Q: What does transition-state theory on PBEsol with r²SCAN+rVV10's prefactor give for a Mn monomer at a close-packed step on Au(100) (remark: the same calculation in r2SCAN+rVV10 missed its lab check on barriers; the prefactor is assumed, and may be tenfold off)?
A: The interlayer mass-transport rate per path, exchange mechanism, downward, at 25 °C is 2.2e+07 s⁻¹, the interlayer mass-transport rate per path, exchange mechanism, downward, at 100 °C is 2.6e+08 s⁻¹, the interlayer mass-transport rate per path, exchange mechanism, downward, at 250 °C is 4.2e+09 s⁻¹ and the interlayer mass-transport rate per path, exchange mechanism, downward, at 400 °C is 2e+10 s⁻¹.

Task: estimate the transition-state theory on r²SCAN+rVV10 with PBEsol's prefactor result for a single Mg adatom at an A step (with a square microfacet) of Pt(111) (remark: this method missed its lab check on barriers; the slab's magnetism may be an artefact; the prefactor is assumed, and may be tenfold off).
Answer: interlayer mass-transport rate per path, exchange mechanism, downward, at 25 °C 68 s⁻¹, interlayer mass-transport rate per path, exchange mechanism, downward, at 100 °C 9500 s⁻¹, interlayer mass-transport rate per path, exchange mechanism, downward, at 250 °C 2.7e+06 s⁻¹ and interlayer mass-transport rate per path, exchange mechanism, downward, at 400 °C 6e+07 s⁻¹

Q: What does transition-state theory on r²SCAN+rVV10 with PBEsol's prefactor give for the Zr monomer at an A step (square microfacet) on Ti(0001) (remark: this method missed its lab check on barriers; the prefactor is assumed, and may be tenfold off)?
A: The interlayer mass-transport rate per path, exchange mechanism, downward, at 25 °C is 30 s⁻¹, the interlayer mass-transport rate per path, exchange mechanism, downward, at 100 °C is 4700 s⁻¹, the interlayer mass-transport rate per path, exchange mechanism, downward, at 250 °C is 1.5e+06 s⁻¹ and the interlayer mass-transport rate per path, exchange mechanism, downward, at 400 °C is 3.5e+07 s⁻¹.

Q: What does transition-state theory on PBEsol with r²SCAN+rVV10's prefactor give for an isolated Pd adatom at the B-type step (triangular microfacet) on Cu(111) (remark: the same calculation in r2SCAN+rVV10 missed its lab check on barriers; the prefactor is assumed, and may be tenfold off)?
A: The interlayer mass-transport rate per path, exchange mechanism, downward, at 25 °C is 3.4e+10 s⁻¹ and the interlayer mass-transport rate per path, exchange mechanism, downward, at 100 °C is 7.5e+10 s⁻¹.

Q: What does transition-state theory on r²SCAN+rVV10 with RPBE's prefactor give for an isolated Ni adatom at the B-type step (triangular microfacet) on Co(0001) (remark: this method missed its lab check on barriers; the prefactor is assumed, and may be tenfold off; only a scale, as the barrier is under 3 kT)?
A: The interlayer mass-transport rate per path, exchange mechanism, downward, at 25 °C is 3.3e+11 s⁻¹, the interlayer mass-transport rate per path, exchange mechanism, downward, at 100 °C is 5e+11 s⁻¹, the interlayer mass-transport rate per path, exchange mechanism, downward, at 250 °C is 8e+11 s⁻¹ and the interlayer mass-transport rate per path, exchange mechanism, downward, at 400 °C is 1e+12 s⁻¹.

Task: estimate the transition-state theory on RPBE with PBEsol's prefactor result for the Zn monomer at an A step (square microfacet) on Rh(111) (remark: the same calculation in r2SCAN+rVV10 missed its lab check on barriers; the prefactor is assumed, and may be tenfold off).
Answer: interlayer mass-transport rate per path, exchange mechanism, downward, at 25 °C 1.4 s⁻¹, interlayer mass-transport rate per path, exchange mechanism, downward, at 100 °C 390 s⁻¹, interlayer mass-transport rate per path, exchange mechanism, downward, at 250 °C 240000 s⁻¹ and interlayer mass-transport rate per path, exchange mechanism, downward, at 400 °C 8.2e+06 s⁻¹

Task: estimate the transition-state theory on PBEsol result for a Sb monomer at a close-packed step on Ta(110) (remark: the same calculation in r2SCAN+rVV10 missed its lab check on barriers; the prefactor is assumed, and may be tenfold off).
Answer: interlayer mass-transport rate per path, exchange mechanism, downward, at 25 °C 0.00039 s⁻¹, interlayer mass-transport rate per path, exchange mechanism, downward, at 100 °C 0.54 s⁻¹, interlayer mass-transport rate per path, exchange mechanism, downward, at 250 °C 2100 s⁻¹ and interlayer mass-transport rate per path, exchange mechanism, downward, at 400 °C 200000 s⁻¹

Task: estimate the transition-state theory on PBEsol result for the Ta monomer at an A step (square microfacet) on Hf(0001) (remark: the same calculation in r2SCAN+rVV10 missed its lab check on barriers; functionals disagree on its spin; the prefactor is assumed, and may be tenfold off).
Answer: interlayer mass-transport rate per path, exchange mechanism, downward, at 25 °C 2.6e+07 s⁻¹, interlayer mass-transport rate per path, exchange mechanism, downward, at 100 °C 2.2e+08 s⁻¹, interlayer mass-transport rate per path, exchange mechanism, downward, at 250 °C 2.6e+09 s⁻¹ and interlayer mass-transport rate per path, exchange mechanism, downward, at 400 °C 1e+10 s⁻¹

Q: What does transition-state theory on PBEsol with r²SCAN+rVV10's prefactor give for an isolated Cu adatom at the B-type step (triangular microfacet) on Mg(0001) (remark: the same calculation in r2SCAN+rVV10 missed its lab check on barriers; the adatom is metastable, as it's lower once it enters or rearranges the surface; the prefactor is assumed, and may be tenfold off; only a scale, as the barrier is under 3 kT)?
A: The interlayer mass-transport rate per path, exchange mechanism, downward, at 25 °C is 2e+12 s⁻¹, the interlayer mass-transport rate per path, exchange mechanism, downward, at 100 °C is 2e+12 s⁻¹, the interlayer mass-transport rate per path, exchange mechanism, downward, at 250 °C is 2.1e+12 s⁻¹ and the interlayer mass-transport rate per path, exchange mechanism, downward, at 400 °C is 2.1e+12 s⁻¹.

Q: What does transition-state theory on PBEsol with r²SCAN+rVV10's prefactor give for a single Au adatom at an A step (with a square microfacet) of Ag(111) (remark: the same calculation in r2SCAN+rVV10 missed its lab check on barriers; the prefactor is assumed, and may be tenfold off)?
A: The interlayer mass-transport rate per path, exchange mechanism, downward, at 25 °C is 3.1e+07 s⁻¹, the interlayer mass-transport rate per path, exchange mechanism, downward, at 100 °C is 2.6e+08 s⁻¹, the interlayer mass-transport rate per path, exchange mechanism, downward, at 250 °C is 2.9e+09 s⁻¹ and the interlayer mass-transport rate per path, exchange mechanism, downward, at 400 °C is 1.1e+10 s⁻¹.

Task: estimate the transition-state theory on r²SCAN+rVV10 with PBEsol's prefactor result for the Rh monomer at an A step (square microfacet) on Pd(111) (remark: this method missed its lab check on barriers; the adatom is metastable, as it's lower once it enters or rearranges the surface; the slab's magnetism may be an artefact; the prefactor is assumed, and may be tenfold off; only a scale, as the barrier is under 3 kT).
Answer: interlayer mass-transport rate per path, exchange mechanism, downward, at 100 °C 1.7e+11 s⁻¹, interlayer mass-transport rate per path, exchange mechanism, downward, at 250 °C 3.5e+11 s⁻¹ and interlayer mass-transport rate per path, exchange mechanism, downward, at 400 °C 5.3e+11 s⁻¹

Task: estimate the transition-state theory on r²SCAN+rVV10 result for a Ta monomer at a close-packed step on Ir(100) (remark: this method missed its lab check on barriers; the prefactor is assumed, and may be tenfold off).
Answer: interlayer mass-transport rate per path, exchange mechanism, downward, at 25 °C 3.9e-10 s⁻¹, interlayer mass-transport rate per path, exchange mechanism, downward, at 100 °C 9.2e-06 s⁻¹, interlayer mass-transport rate per path, exchange mechanism, downward, at 250 °C 0.90 s⁻¹ and interlayer mass-transport rate per path, exchange mechanism, downward, at 400 °C 520 s⁻¹